amorphous ternary oxide containing indium and gallium in a mole ratio of 2 to 1, Ga atom (bonded to 4 O; 2.90 Å from the defect) at interstitial H (charge -1; as a hydroxyl; nearest metals In at 2.6 Å, In at 2.6 Å, Ga at 2.8 Å, Ga at 2.9 Å and In at 2.9 Å)
functional: HSE06 on r2SCAN geometries
remark: such values missed their lab check; a learned potential made the glass; it may ionize in a larger cell; metals trap two of the electrons, and in HSE06 such forms are almost never as stable as charge +1; includes a lasting rearrangement of the glass
⁷¹Ga quadrupole coupling constant (C_Q): 27.0 MHz

Co on Mo's site beside O on S's site in free-standing monolayer 2H-MoS2
functional: HSE06
remark: not checked against measurements
binding energy of the complex for neutral defects (> 0 is attractive): 0.24 eV